Computed values

Crystal; Space group; Case; Functional; Remark; Result
hafnium tungsten carbide (HfWC); P31m; neutral carbon-site vacancy (site 2 of 2), 27-atom cell, from the pure elements; PBEsol; -; formation energy 2.70 eV
intermetallic Au8Ag3Al2; Cmmm; tin-on-aluminum substitution, 1 in 4; r²SCAN+SOC; -; density of states within about 0.4 eV of the Fermi level 0.314 states/eV per atom
yttrium scandium indium nitride (YScIn2N4); C2/m; -; optB88-vdW; doubtful: it includes the strain energy of another functional's geometry; formation energy -0.94 eV/atom
Cd3Zn2S5; Imm2; (100) surface, 7.9 Å film; r²SCAN+D3(BJ); -; surface energy 0.60 J/m2
ScNbO4; C2/c; (110) surface, 9.0 Å film; vdW-DF2; -; ionization potential 6.24 eV
thorium germanide (Th2Ge); -; slab model of the (101) surface, about 12 Å thick, with Sn for the outermost Ge; PBEsol; -; "mean distance to the nearest neighbour 3.068 Å; height between the outermost atoms 10.08 Å; distance from a replaced site to the nearest atom of the rest of the film 3.191 Å"
sodium palladium chloride (Na2PdCl6); -; nanosheet; PBEsol; -; electron affinity 5.83 eV
Nb2TiSiC4; P3m1; vanadium-on-niobium substitution (site 2 of 2), 1 in 8; r²SCAN-L; -; density of states within about 0.4 eV of the Fermi level 0.413 states/eV per atom